Calculated properties

PbLu4Se3 (I4/mmm) was studied in r2SCAN+rVV10, where its mass density equals 10.01 g/cc, its cohesive energy per atom equals 5.22 eV per atom and its total density of states (TDOS) at E_F equals 0.31 per eV per atom.
Ca16Si3Sb2Te7 (#6) was studied in HSE06, where its calculated band-gap energy equals 0.97 eV.
Within r2SCAN+D4, Al5Ta24Se49 (Pm) is found to have a mass density of 7.40 g/cc, an energy above the convex hull of competing phases of 43 meV/atom and a total density of states (TDOS) at E_F of 0.30 per eV per atom.
Sc3Hf4Co4Cu3Sn3Sb4 (#44) was studied in r2SCAN, where its atomic volume equals 18.9 A^3/atom.